Calculated properties

With LDA, we obtain for In3GaP3As [No. 8] (under biaxial strain of -1.2% in the (001) plane) an E_strained − E_unstrained of 2.544 meV/atom and a mean in-plane stress (negative in compression) of -1.468 GPa.
With BLYP, we obtain for MgCdS2 [No. 115] (under biaxial strain of -3.6% in the (001) plane) an E_strained − E_unstrained of 12.32 meV/atom and a mean in-plane stress (negative in compression) of -2.120 GPa.
With PBEsol, we obtain for HgZnTe2 [No. 115] (under biaxial strain of -1.5% in the (001) plane) an E_strained − E_unstrained of 2.329 meV/atom and a mean in-plane stress (negative in compression) of -0.796 GPa.
With SevenNet-0 (machine-learned potential), we obtain for 2H-BaNiO3 (uniaxial [0001] strain of -3%) an E_strained − E_unstrained of 6.874 meV/atom and a uniaxial stress (tension positive) of -5.371 GPa.
With r2SCAN, we obtain for Zn2HgAsI3 [No. 6] (under biaxial strain of +2.4% in the (010) plane) an E_strained − E_unstrained of 4.166 meV/atom and a mean in-plane stress (negative in compression) of 0.756 GPa.
Calculations on H3SBr [No. 160] (uniaxial [1-100] strain of -1.5%) with rVV10 yield an E_strained − E_unstrained of 0.246 meV/atom and a uniaxial stress (tension positive) of -0.333 GPa.
With MS0, we obtain for AgZnPO4 [No. 82] (under biaxial strain of -1.6% in the (001) plane) an E_strained − E_unstrained of 1.429 meV/atom and a mean in-plane stress (negative in compression) of -0.740 GPa.
Calculations on Bi2SiO5 [No. 36] ([001], [010] shear strain component = +1.2%) with r2SCAN yield an E_strained − E_unstrained of 0.304 meV/atom and a shear stress τ of 0.585 GPa.
With PBEsol, we obtain for In2NP [No. 156] (under biaxial strain of -0.75% in the (0001) plane) an E_strained − E_unstrained of 0.972 meV/atom and a mean in-plane stress (negative in compression) of -1.095 GPa.
Calculations on trirutile MgTa2O6 (under biaxial strain of +1.5% in the (001) plane) with PBEsol yield an E_strained − E_unstrained of 5.297 meV/atom and a mean in-plane stress (negative in compression) of 4.878 GPa.
With MEAM (force field), we obtain for L12 Fe3Pt [No. 221] (under biaxial strain of -1.5% in the (111) plane) an E_strained − E_unstrained of 6.637 meV/atom and a mean in-plane stress (negative in compression) of -5.831 GPa.
Calculations on Fr2AsCl5 [I4mm] (+0.75% biaxial strain in the (001) plane) with PBEsol yield an E_strained − E_unstrained of 0.184 meV/atom and a mean in-plane stress (negative in compression) of 0.105 GPa.
With SG4, we obtain for CsBrF6 [No. 166] (under biaxial strain of +0.75% in the (11-20) plane) an E_strained − E_unstrained of -0.240 meV/atom and a mean in-plane stress (negative in compression) of 0.094 GPa.
Calculations on PbSnSeTe [No. 38] (under biaxial strain of +1% in the (010) plane) with LDA yield an E_strained − E_unstrained of 1.118 meV/atom and a mean in-plane stress (negative in compression) of 0.642 GPa.
Calculations on HfSeTe [P3m1] (+3% biaxial strain in the (0001) plane, other dimensions held) with r²SCAN+rVV10 yield an E_strained − E_unstrained of 18.11 meV/atom and a mean in-plane stress (negative in compression) of 3.340 GPa.
With PET-MAD-S 1.6 (machine-learned potential), we obtain for MgTiRuIr [No. 216] (under biaxial strain of +2% in the (111) plane) an E_strained − E_unstrained of 10.40 meV/atom and a mean in-plane stress (negative in compression) of 5.617 GPa.
Calculations on SrCu3O4 [No. 65] (uniaxial [010] strain of -0.5%) with PBEsol (remark: doubtful) yield an E_strained − E_unstrained of 0.236 meV/atom and a uniaxial stress (tension positive) of -1.175 GPa.
Calculations on Mo2CrMn3 [No. 166] (under biaxial strain of +0.5% in the (0001) plane) with MACE-MPA-0 (machine-learned potential) yield an E_strained − E_unstrained of 0.672 meV/atom and a mean in-plane stress (negative in compression) of 1.667 GPa.
With PET-OMat-S (machine-learned potential), we obtain for FeSi2 [P4/mmm] (-1.6% biaxial strain in the (001) plane) an E_strained − E_unstrained of 7.823 meV/atom and a mean in-plane stress (negative in compression) of -6.463 GPa.
With SOGGA, we obtain for Al3P2Sb [No. 119] (under biaxial strain of -1% in the (001) plane) an E_strained − E_unstrained of 1.563 meV/atom and a mean in-plane stress (negative in compression) of -1.077 GPa.
With PBEsol, we obtain for Y2CS [No. 160] (-2.25% biaxial strain in (11-20), no Poisson relaxation) an E_strained − E_unstrained of 17.59 meV/atom and a mean in-plane stress (negative in compression) of -6.800 GPa.
With PBEsol, we obtain for InGaAlN3 [P3m1] (+2% uniaxial strain along [0001], other dimensions held) an E_strained − E_unstrained of 5.335 meV/atom and a uniaxial stress (tension positive) of 6.926 GPa.
With PBEsol, we obtain for BaMg2SeS2 [Immm] (+1.5% uniaxial strain along [001]) an E_strained − E_unstrained of 1.360 meV/atom and a uniaxial stress (tension positive) of 1.224 GPa.
With r2SCAN, we obtain for B1 BaO (under biaxial strain of -1.2% in the (001) plane) an E_strained − E_unstrained of 2.885 meV/atom and a mean in-plane stress (negative in compression) of -1.872 GPa.